Simulation summary

[r2SCAN] WCo (P6_3/mmc, no. 194): plasma frequency = 2.12 eV, root-mean-square Fermi velocity = 2.18 ×10⁵ m/s, electrical resistivity times electron MFP = 25.5 ×10⁻¹⁶ Ω m², plasma frequency along the direction where it is lowest = 2.02 eV, largest principal value of ωp = 2.16 eV, resistivity scaling figure of merit ρλ for the best axis = 25.3 ×10⁻¹⁶ Ω m²
[r2SCAN] SrPd2Ga4 (Pnma, no. 62): Sr-site Vzz = 1.73 ×10²¹ V/m², strontium electric field gradient (EFG) asymmetry parameter = 0.33, Sr quadrupolar coupling constant CQ (absolute value) = 12.7 MHz, highest NQR transition frequency for Sr = 2.10 MHz
[r2SCAN] Pd5Pt6Cu (Immm, no. 71): 4d-projected electron count per Pd site in the occupied bands = 9.2, palladium 4d band centre (filled states only, Fermi level at zero) = -2.82 eV, 5d-projected electron count per Pt site in the occupied bands = 9.0, platinum 5d band centre (filled states only, Fermi level at zero) = -3.16 eV, 3d-projected electron count per Cu site in the occupied bands = 9.7, copper 3d band centre (filled states only, Fermi level at zero) = -2.09 eV
[r²SCAN+U] K3Ca2WO6 (C2/m): mean Bader atomic volume of potassium = 17.9 Å³, mean Bader atomic volume of calcium = 11.8 Å³, mean Bader atomic volume of tungsten = 10.2 Å³, mean Bader atomic volume of oxygen = 15.1 Å³
[r2SCAN] Mg2ZnGa5 (Pbam, no. 55): reflectivity (450 nm) = 86 %, reflectivity (550 nm) = 88 %, reflectivity (633 nm) = 90 %, reflectivity (650 nm) = 90 %
[r²SCAN+U] Sr21Co14O43 (P-1, no. 2): volume per atom = 13.5 Å^3/atom
[r²SCAN+rVV10] Rb2KPbBr6 (P2_1/c, no. 14): K quadrupolar coupling constant CQ (absolute value) = 0.930 MHz, highest NQR transition frequency for K = 0.467 MHz, Pb-site Vzz = 3.33 ×10²¹ V/m², lead electric field gradient (EFG) asymmetry parameter = 0.33
[HSE06] PdPtF5 (C2/c): calculated band gap = 0.00 eV
[r2SCAN] ScHf2Sn2 (P4/mbm, no. 127): mean Bader atomic volume of scandium = 13.3 Å³, mean Bader atomic volume of hafnium = 19.7 Å³, mean Bader atomic volume of tin = 30.0 Å³
[r²SCAN+rVV10] CsKAgBr3 (P2_1/m, no. 11): density of states effective mass for electrons = 0.58 m0, effective density of states in the conduction band at 300 K = 1.1e+19 cm⁻³, spacing of the two lowest CBs = 1.49 eV, hole effective mass = 4.2 m0, mdh* = 6.4 m0, effective valence band density of states (300 K) = 4.1e+20 cm⁻³
[r²SCAN+U] TlHg2UI6 (R-3): E above hull = 175 meV/atom, crystallographic density Dx = 5.92 g/cm^3
[r²SCAN+rVV10] Ba8GaN2 (C2/m): second-order elastic constant C11 = 7.6 GPa, second-order elastic constant C12 = 6.9 GPa, second-order elastic constant C13 = 2.5 GPa, second-order elastic constant C22 = 9.2 GPa, second-order elastic constant C23 = 5.4 GPa, second-order elastic constant C33 = 8.8 GPa
[r2SCAN] MnNi4Au (F-43m, no. 216), 197Au Mössbauer resonance: quadrupole splitting ΔEQ of Au = 0.00 mm/s
[r2SCAN] Sc5Se4S (Immm, no. 71): volume per atom = 19.8 Å^3/atom
[HSE06] Cr2TiO4 (I4_1/amd, no. 141): calculated Eg^dir = 2.94 eV
[r2SCAN] NiCu2Zn2 (Cmmm, no. 65): Ni 3d projected DOS at the Fermi level (states/eV per Ni atom) = 0.33, Cu 3d projected DOS at the Fermi level (states/eV per Cu atom) = 0.063, Zn 3d projected DOS at the Fermi level (states/eV per Zn atom) = 0.008